Computed values

Compound & Case & Functional & Remark & Result \\
\hline
aqueous conversion of [Mn(C4H3O6)(H2O)3]⁻ (octahedral, sextet, ligand bound by 1 alcohol O and 2 carboxyl O, protonated at alcohol O) to [Mn(C4H4O6)(OH)(H2O)3]⁻ (octahedral, sextet, ligand bound by 2 carboxyl O, protonated at alcohol O ×2) & balanced by liquid water; ligand, in any protonation state: L-tartrate & LC-ωPBE-D3(BJ)/SMD//B3LYP-D4 with no outer waters & not checked against measurements & standard Gibbs energy change at 25 °C 11.8 kJ/mol \\
ZnTe:Cu (F-43m, [Cu] = 1.1×10²¹ cm⁻³, 6.25% of the Zn sublattice) & periodically repeated neutral impurity, at the pure host's r2SCAN+rVV10 lattice constants, SOC not included & r²SCAN & not checked against measurements & Fermi level below the valence band edge (undoped host with as many holes in jellium) 0.250 eV \\
α-cristobalite SiO2(101) with 4.9 NH2 per nm² & Cl atom (bonded to Hf; one of 4 alike) of intact adsorbed HfCl4, coverage 0.61 per nm² & HSE06 ΔSCF on r²SCAN+rVV10 geometries & its lab check passed, but had no case like this; one of several forms of this termination; the surface is metastable, as it has a lower form & core-level Cl 2p3/2 binding energy (from the vacuum level of the adsorbate-free surface, calibrated to one measured line) 203.05 eV \\
rock salt AlN with C on 4.17% of the anion sites and O on 4.17% of the anion sites & Al48C2N44O2 periodic cell, no epitaxial constraint, relaxed lattice & r²SCAN+rVV10 & not checked against measurements & lattice constant a 4.044 Å \\
sixfold-coordinated site on the α-AlF3 (01-12) surface & ligand transfer F* + SiBr4 → Br* + SiFBr3, which hands Br to a top Al atom (originally bonded to 6 F), A = 1.92 nm² per surface cell & RPBE//r²SCAN+rVV10 & not checked against measurements & adsorption energy before reaction (negative if bound) 0.94 eV; reaction energy (from the separated reactants to the separated products) 0.02 eV; reaction energy (from the separated reactants to the adsorbed products, before desorption) 0.61 eV; desorption energy of the gaseous product -0.59 eV \\
a-In–Ga–Zn–O with cation ratio In:Ga:Zn = 1:2:1 & O atom (bonded to 3 Ga; 3.48 Å from the defect) at an O vacancy (charge +2; the missing O was bonded to 1 In, 1 Ga and 1 Zn; nearest metals Ga at 1.9 Å, Zn at 2.1 Å, In at 3.0 Å, In at 3.1 Å and In at 3.4 Å) & LAK on r²SCAN geometries & such values missed their lab check; a learned potential made the glass; the structure isn't a minimum in HSE06; includes a lasting rearrangement of the glass & quadrupole coupling C_Q of ¹⁷O 4.33 MHz \\
O vacancy plus H close to the interface between Al2O3 and the (0001) face of GaN & GaN(0001)/a-Al2O3, Ga face, interface 1, distance 4.8 Å into a-Al2O3 & HSE & one site in one model; shallow levels aren't counted; the passivant doesn't stay bonded at the defect; includes a wider rearrangement of the stack & stable charge with the Fermi level at the VBM of GaN 3 e; stable charge with the Fermi level at the CBM of GaN 1 e \\
a-In–Ga–Zn–O with cation ratio In:Ga:Zn = 10:1:1 & O atom (neighbours Ga at 1.92 Å (which has 4 O), In at 2.10 Å (6 O), In at 2.13 Å (5 O); 2.61 Å from the defect) at interstitial H (charge -1; as H on metal; nearest metals Ga at 1.6 Å, In at 2.9 Å, In at 3.1 Å, Zn at 3.2 Å and In at 3.3 Å) & HSE06 ΔSCF on r²SCAN geometries & not checked against measurements; a learned potential made the glass; the structure isn't a minimum in HSE06; usually not the lowest form at this charge; without the cell's charged background, about 0.2 eV higher per unit of positive charge & core-level O 1s binding-energy shift (relative to its element's mean in the defect-free film) -0.10 eV \\